Compound & Symmetry & Case & Functional & Remark & Magnetic moment [Bohr magnetons per atom] \\
\hline
BaO$_6$Ru$_2$Sr & P4/mmm & biaxial ε$_∥$ = -1.5%, (100) plane & DFT-PBEsol & doubtful & 0.29 \\